Calculated properties

At the r²SCAN level, an interstitial neon atom in MoN2 (P-6m2, no. 187) shows a Ne–host binding energy for a single guest atom of -7.31 eV, an excess volume of the cell with one added Ne atom over the pristine cell of 9.3 Å³ and a change in total cell magnetisation on addition of one neon atom of 0.00 Bohr magnetons.
At the r2SCAN (on a learned potential's structures, which DFT didn't relax again where its forces were small, with any size correction from that potential's own relaxations) level, Sr6YCr(BO3)6 (R-3) (ion: Cu, by: interstitial, directions: 1) (remark: here with no correction for the supercell's size) shows a copper interstitial migration energy along the most favorable pathway of 0.758 eV.
According to r²SCAN, Fe5B3 (I4/mcm, no. 140) has a magnetization M of 1.45 μB/atom.
At the r2SCANh level, ordered BeGe0.5Si0.5P2 (I-4, no. 82) shows a magnetization M of 0.00 μB/atom.
At the HSE06 level, Ca2Ge3O8 (C2/m, no. 12) shows a computed band gap of 5.12 eV.
At the r²SCAN level, a (110) slab of Sc2FeIr5B2 (P4/mbm, no. 127) shows a r2SCAN molecular adsorption energy of H2O of -1.17 eV.
At the r²SCAN level, Ti5VRh6 (P4/mmm) shows a V/N of 14.6 Å^3/atom.
At the derived from HSE06, and from the study of self-trapping (r2SCAN, with the carrier's self-interaction removed), with any spin-orbit correction level, ordered Hf0.25Zr0.75O2 (P1, no. 1) shows a computed energy gap, corrected for any spin-orbit coupling, minus the depth of the self-trapped hole (STH) state measured from the VBM of 4.03 eV.
According to r²SCAN, B20 PdAl has a modulus of rigidity (G) of 74 GPa and a Young's modulus of elasticity of 193 GPa.
According to r2SCAN+rVV10, NaScTe2 (R-3m, no. 166) has a V/N of 28.4 Å^3/atom.
At the r²SCAN level, a (041) slab of Ga5Pb (Cmmm, no. 65) (remark: perhaps lowered by a distortion) shows a surface energy γ of 0.12 J/m^2.
According to r²SCAN, Nd5Ir2O12 (C2/m) (remark: 4f moments left out) has a magnetization M of 0.00 μB/atom.
At the r²SCAN level, a (210) slab of Ti2FeRu4RhB2 (P4/mbm, no. 127) shows a surface energy γ of 2.73 J/m^2.
At the r²SCAN level, Hf2TiN3 (P-3m1) shows a V/N of 10.9 Å^3/atom.
At the r²SCAN level, Mg2Ta2O7 (P21/c, no. 14) shows a formation energy per atom of -3.01 eV atom⁻¹.
According to r²SCAN, Co3CuGa4 (Pmmm, no. 47) has a formation energy per atom of -0.14 eV atom⁻¹.
At the HSE06+D3 level, K2GeAs2 (Ibam, no. 72) shows a computed band gap of 1.60 eV.
At the r²SCAN level, fluorite-type SrCl2 (Fm-3m) shows a formation energy per atom of -2.85 eV atom⁻¹. As measured, SrCl2 (Fm-3m) has a formation enthalpy of -828.9 kJ/mol, or -2.864 eV/atom (cubic, 298 K).
At the r2SCAN+U level, RaFe2(PO4)2 (P21/c, no. 14) shows a bulk modulus of 76 GPa.
At the r2SCAN+U, scaled to measurement level, β-MgMoO4 shows a r²SCAN+U emission energy Eem of Mn²⁺ of 1.64 eV.
According to r2SCAN+rVV10, Ba2(O2)F2 (C2/m, no. 12) has a ρ of 5.38 g/cm³, a formation energy ΔEcp relative to the most competing phases of 18 meV atom⁻¹ and an atomization energy per atom of 5.16 eV atom⁻¹.
At the r2SCAN+D4 level, BiAl7C32N16H32Br24 (C2) shows a ρ of 2.78 g/cm³ and a formation energy ΔEcp relative to the most competing phases of 211 meV atom⁻¹.
According to HSE06 with spin-orbit coupling where it matters, at 300 K, Ag2HgGeTe3S (Cm, no. 8) has a density of states effective mass of holes calculated with the HSE06 hybrid functional of 0.37 m_e.
At the r²SCAN level, Ag8Pd(BC4N4)7(CN)4 (P1, no. 1) (remark: the magnetic order is undecided) shows a maximum magnetic moment on an individual atom of 0.32 Bohr magnetons, a net magnetization of 0.01 T and an energy advantage of parallel spin alignment over the best alternative arrangement of 0.0 meV per magnetic atom.